LiYS2 in P3m1 | DFT-PBEsol (remark: without LO-TO splitting) | top optical phonon: 399 cm⁻¹